DFT results

Formula & System & Functional & Remark & Vibrational zero-point term in the forward activation barrier for ¹H [eV] & Zero-point energy correction to the forward activation energy, with deuterium [eV] & ZPE(transition state) − ZPE(final state) for hydrogen [eV] & Zero-point correction to the reverse barrier with deuterium [eV] & ZPE correction to the reaction energy (H) [eV] & ΔE$_{ZPE}$ (reaction, D) [eV] \\
\hline
Ge dangling bond back-bonded to three Ge atoms near the Al$_2$O$_3$/Ge(001) interface & 0.6 Å into the Ge from interface 2, the lower (001) face of Ge against Al2O3, total charge 0, reaction: among the atoms of Ge• + HCl, a step that breaks O-Al, Al-Cl, O-H and Al-Cl and forms Ge-Cl, Ge-H and Al-O & r2SCAN & one path at one site in one model; a more direct path may be much lower; more than one step, with one saddle converged; only H's modes are counted; not checked against measurements & -0.186 & -0.131 & -0.086 & -0.061 & -0.100 & -0.071 \\